Calculated properties

[DFT-LDA] Co3GeAl2 in P4/mmm: ΔH_f = -0.4 eV atom⁻¹
[HSE] Mn2PtGe in P4/mmm, -3.6% uniaxial strain along [100], other dimensions held: electronic density of states near the Fermi level (within about 0.2 eV) = 0.322 states/eV per atom, spin polarization near the Fermi level = -9.38 %, largest single-site spin moment (m_max) = 4.303 Bohr magnetons, strain energy E_s = 11.48 meV atom⁻¹, stress along the uniaxial loading direction (positive for tension) = -6.490 GPa